Calculated properties

(100)-oriented SnAu₂Gd₂ surface in No. 127, film thickness 3.9 Å | MS0 (remark: doubtful: it includes the strain energy of another functional's geometry) | surface energy 1.20 J/m^2
CrPd4 in I4/m | DFT-LDA (remark: not the ground state) | DOS near E_F (about ±0.4 eV) 1.300 states/eV per atom | spin polarization near the Fermi level 28.89 % | highest spin magnetic moment among all atomic sites 2.288 μ_B
WV₃ in No. 123, neutral vacancy on the tungsten sublattice (v_W), cell size N_atoms = 32 | DFT (PBEsol) | DOS near E_F (about ±0.4 eV) 1.334 states/eV per atom
(110)-oriented ZnMg₂N₂ surface in No. 139, film thickness 8.8 Å | HSE03 | theoretical minimum direct band gap 1.872 eV
Pt₂YMg, slab model of the (110) surface, ≈7 Å thick, Mg → In substitution at the outermost Mg sites | DFT (PBEsol) | electron work function 3.96 eV
RuYSb₂ in No. 129 | DFT (PBEsol) | bulk elastic modulus 90 GPa
Ga3AlP3Sb in Amm2, Ti substituting for Al, 1 in 4 | r2SCAN+rVV10 | substitution energy 0.81 eV
D022 Pd₃Nb in No. 139, silicon dopant on a palladium site (SiPd) (site 2 of 2), site fraction 1/27 | DFT (PBEsol) | substitution energy 0.32 eV
(100)-oriented AgKSe surface in No. 129, film thickness 4.4 Å | HSEsol | ionization potential 3.06 eV
Nb₄N₅ in No. 87 | OFR2 | DOS near E_F (about ±0.4 eV) 0.245 states/eV per atom
(101̄0)-oriented NiHf₂AsP surface in No. 194, film thickness 6.5 Å | DFT-LDA | DOS near E_F (about ±0.2 eV) 0.338 states/eV per atom
WC-type MoN in P-6m2 | AM05 | DOS near E_F (about ±0.4 eV) 0.556 states/eV per atom
(101̄0)-oriented Co₂Fe₇ surface in No. 164, film thickness 3.4 Å | hybrid DFT (HSE06) | theoretical band gap 0.00 eV
Cr₃Sr₂As₂O₂ in No. 5, silicon dopant on an arsenic site (SiAs), site fraction 1/8 | hybrid DFT (HSE06) | DOS near E_F (about ±0.4 eV) 0.204 states/eV per atom | spin polarization near the Fermi level 21.09 % | net spin magnetisation per cell 12.78 μ_B | highest spin magnetic moment among all atomic sites 3.436 μ_B
(110)-oriented AlMn₂Mo surface in No. 123, film thickness 8.3 Å | vdW-DF-C09 | net magnetic moment μ 0.51 μ_B/atom
Ba2AgCu in R3m, (11-20) surface, 9.2 Å film | AM05 | DOS near E_F (about ±0.2 eV) 0.496 states/eV per atom
V₂ZnO₄ in No. 141, silicon dopant on a zinc site (Si_Zn), site fraction 1/4 | DFT (PBEsol) (remark: not the ground state; doubtful) | substitution energy -1.76 eV
(101̄0)-oriented Sn₃Ru₂Ti₃ surface in No. 189, film thickness 6.3 Å | hybrid DFT (HSE06) (remark: doubtful: it includes the strain energy of another functional's geometry) | surface energy 1.86 J/m^2
(100)-oriented SnGaPt₂Ca surface in No. 129, film thickness 8.5 Å | hybrid DFT (HSE06) | electron work function 3.92 eV
scheelite-type strontium chromate, molybdenum dopant on a chromium site (MoCr), site fraction 1/4 | DFT (PBEsol) | substitution energy -0.91 eV
Ta2Nb3Ru5 in P2/m, Ti substituting for Ta, 1 in 6 | DFT (PBEsol) | substitution energy -0.59 eV
AgPdPtMg in No. 47, neutral antisite palladium on the platinum sublattice (PdPt), cell size N_atoms = 32 | DFT (r2SCAN) | average nearest-neighbor outward relaxation at the defect site 0.004 Å | largest atomic shift in the host crystal 0.019 Å
(110)-oriented Au₃Pt surface in No. 47, film thickness 9.3 Å | PET-OMat-S (machine-learned potential) | surface energy 0.88 J/m^2
Cs2Al2P2S in C2/m | DFT (PBEsol) | theoretical band gap 1.74 eV